r²SCAN run on Pb at the Σ7 (321)[-111] symmetric tilt grain boundary in fcc Al, substituting for Al 2.1 Å from the boundary plane, one solute atom per 1.19 nm² (remark: this method missed its lab check) finished: segregation energy from a substitutional site in bulk Al (negative if bound) = -0.76 eV